Simulation summary

orthorhombic SrAuAg(110) (Pnma, No. 62), t_film = 6.0 Å by r2SCAN+SOC => vacuum work function 3.4 eV
Sc4RhPd2Au (R-3m), (10-10) surface, 5.3 Å film by HSE06 => vacuum work function 3.3 eV
tetragonal Y2PtAl (P4/mmm, No. 123), neutral Y_{Al}, 32-atom host supercell, chemical potentials taken from the elemental phases by HSE06 (remark: doubtful: it includes the strain energy of another functional's geometry) => defect formation energy 1.8 eV
PtNi2Ge4 (R-3m), (0001) surface, 16.9 Å film by LDA => electronic DOS in a window of about ±0.2 eV centered on the Fermi energy 0.367 states/eV per atom
tetragonal HfPt2Si2(100) (I4/mmm, No. 139), t_film = 7.9 Å by TASK => calculated bandgap energy 0.0 eV
cubic rhenium trioxide (Pm-3m, No. 221), As_{O}, 1 out of 24 by r2SCAN (remark: doubtful) => ΔE_sub 4.9 eV
tetragonal V5W11 (P4/mmm, No. 123), neutral Va_{W} (site 4 of 4), periodic cell with 32 atoms by r2SCAN+SOC => electronic DOS in a window of about ±0.4 eV centered on the Fermi energy 0.626 states/eV per atom
tetragonal Li2HgSiSe4 (I-42m, No. 121) by PBEsol => ΔE_f -0.7 eV atom⁻¹